Computed values

* Ru(C<sub>2</sub>H<sub>5</sub>)(CO)* dissociation into Ru(CO)* and C<sub>2</sub>H<sub>5</sub>* on Ru(0001): optB88-vdW//rev-vdW-DF2 (remark: the same calculation in rev-vdW-DF2 missed its lab check) reaction barrier measured from the adsorbed reactant 0.54 eV
* CH<sub>3</sub>CHC(O)CHCHCCH(a) → CH<sub>2</sub>CHC(O)CHCHCCH(a) + H(a) on the Mo(110) facet: RPBE//rev-vdW-DF2 reaction barrier measured from the adsorbed reactant 0.46 eV